Computed values

1. isomerization of the cyclic adsorbate cyclo[CH(O)CHCHCHCHCH]* to ring-opened CHCHCHCHCHCHO* on Rh(100): optB88-vdW//rev-vdW-DF2 (remark: not checked against measurements) reaction energy for separately adsorbed reactants and products -0.32 eV
2. *CH3CH2OH → *CH2CH2OH + *H on CH3*-precovered Ru(0001), 5.9 CH3* nm⁻², periodic surface cell of 1.02 square nanometres: rev-vdW-DF2 (remark: not checked against measurements) reaction energy for separately adsorbed reactants and products -0.20 eV
3. amorphous SiO2 with 4.1 OH/nm², reaction O-H* + O-GeCl3* → (O)2GeCl2* + HCl (later ligand exchange; following O-H* + GeCl4 → O-GeCl3* + HCl; the grafted Ge is bonded to one O of the surface), 1.45 nm² simulation cell: RPBE//r²SCAN+rVV10 (remark: not checked against measurements; one patch of a glass that a learned potential made) E_rxn to fully separated products 0.22 eV, reaction energy to separated products at the most favorable site found 0.10 eV, ΔEr to the adsorbed product state, prior to desorption 0.25 eV, desorption energy of the volatile product -0.04 eV
4. reaction TaCp(CO)2* → Ta(CO)2* + (Cp)* on N-terminated ε-TaN(10-11): r²SCAN+rVV10//rev-vdW-DF2 (remark: this method puts whole depositions too far uphill; a pose with a barely broken bond is lower) reaction energy for separately adsorbed reactants and products -0.16 eV
5. otherwise clean AlAs(110), reaction Cl* + H* → HCl(g) (recombinative desorption) at two bonded surface atoms (Al-Cl and As-H), computational cell spanning 1.36 nm^2: rev-vdW-DF2//r²SCAN+rVV10 (remark: not checked against measurements) energy of the separated products relative to the initial state 1.66 eV, surface reaction energy before desorption of the gaseous product 1.30 eV, energy of desorption of the volatile reaction product 0.37 eV
6. breakdown of CCHCHCHCC already adsorbed on Al/Ru-terminated RuAl(110) into CCHCHCHC* and adsorbed C: r²SCAN+rVV10//rev-vdW-DF2 (remark: not checked against measurements; the slab's lower magnetic state isn't used) reaction energy for separately adsorbed reactants and products -0.73 eV
7. elementary step cyclo[CCHCH(O)CHCH]* → cyclo[CCCHCH(O)CH]* + H* on the Ir(100) surface: r²SCAN+rVV10//rev-vdW-DF2 (remark: not checked against measurements) reaction energy for separately adsorbed reactants and products -0.14 eV
8. the reaction Ti(CH3)Cl3* + Si* → Ti(CH3)Cl2* + SiCl* on Si/Ti-terminated C54-TiSi2(131) (axes a < b < c): RPBE//rev-vdW-DF2 (remark: this method puts whole depositions too far uphill) reaction energy for separately adsorbed reactants and products -0.28 eV